Calculated properties

Crystal & Symmetry & Case & observed & Theory & Result \\
\hline
Ag$_{2}$SiP$_{2}$ & No. 122 & - & - & r2SCAN & density 5.41 g/cm³; energy above competing phases 213 meV/atom; cohesive energy 3.34 eV/atom \\
Nb3Te2 & I4/mmm & (001) surface & - & r2SCAN & work function 3.87 eV \\
Ga$_{2}$ZrO$_{5}$ (gallium zirconium oxide) & No. 62 & - & - & r2SCAN & electronic permittivity by r2SCAN 4.30 \\
Mn13Fe3 & Amm2 & - & - & r2SCAN & largest atomic moment 3.62 μB; magnetisation 0.32 T; size of the spin polarisation at Fermi level 18 % \\
intermetallic KBi$_{2}$ & No. 227 & - & - & r2SCAN+rVV10 & energy of formation -0.36 eV/atom \\
Hf$_{2}$TaSi$_{2}$ (hafnium tantalum silicide) & No. 127 & - & - & r2SCAN & bulk modulus 175 GPa \\
PtS & R-3m & - & PtS (cooperite, P42/mmc): density = 10.292 g/cm³ (from unit cell) & optB86b-vdW & density 10.60 g/cm³; energy above competing phases 138 meV/atom; states at Fermi level 0.55 per eV per atom \\
Heusler LiNi$_{2}$Ge & - & - & - & r2SCAN & calculated band gap 0.00 eV \\